DFT results

- Hg₂AsCl (P3m1): GGA-PBEsol lattice constant a 4.104 angstrom, lattice parameter c 7.164 angstrom, density 8.129 g cm⁻³, nearest-neighbor distance averaged over all atoms 2.678 angstrom
- In₂NP (P3m1): MACE-MPA-0 (machine-learned potential) incompressibility 82 GPa
- ScHO₂ (Cmc2₁), under 6 GPa pressure: rev-vdW-DF2 (remark: doubtful) electron band mass 1.66 mₑ
- NiPdSi₂ (P2₁/m): GGA-PBE (remark: without LO-TO splitting) highest optical phonon frequency at Γ 381 cm⁻¹
- WNbTe₄ (P6̄m2): rev-vdW-DF2 ΔHf -0.21 eV/atom
- SnBaO₂ (P4mm), -0.75% biaxial strain parallel to (001): PET-OMAD-S (machine-learned potential) mean atomic volume 17.9 Å^3/atom
- Zn₂SeTe (P3m1): MACE-MPA-0 (machine-learned potential) mean atomic volume 26.7 Å^3/atom
- Li₂GeO₃ (Cmc2₁): r²SCAN (remark: without LO-TO splitting) highest optical phonon frequency at Γ 810 cm⁻¹
- thortveitite-type In₂Si₂O₇, +2% biaxial strain parallel to (001): GGA-PBE E(ε) − E(0) 5.800 meV/atom, direction-averaged in-plane stress σip (positive for tension) 3.664 GPa
- Li8PtO6 (R-3), at 10 GPa: GGA-PBEsol static k value 8.5
- ZrSe₃, two-dimensional crystal: LDA conduction band minimum below the vacuum level 5.23 eV
- PbAg₂GeTe₄ (Ama2), ε_biax = -2.4% in the (001) plane, all other strains zero: r²SCAN hole effective mass mh* harmonically averaged over directions 0.264 mₑ, E(ε) − E(0) 8.193 meV/atom, direction-averaged in-plane stress σip (positive for tension) -1.708 GPa